Calculated properties

compound & symmetry & functional & result \\
\hline
GaTeI & Pnnm & r2SCAN+D4 & minimum splitting between the top two valence bands near the VBM 0.00 eV; minimum eigenvalue of the hole effective-mass tensor 0.36 m₀; energy separation to the next band at the valence band maximum 0.00 eV; mean valence-band hole mass parallel to the layers 0.58 m₀; abs(Ec↑ − Ec↓) 0.00 eV; splitting between the spin-up and spin-down valence band maxima 0.00 eV \\
Zr6NiBi2 & P-62m & DFT-r2SCAN & ρ 8.53 g/cm³; signed distance to the hull of all other phases (positive above) -55 meV atom⁻¹; cohesive energy 5.26 eV per atom; density of states at the Fermi level 0.72 per eV per atom \\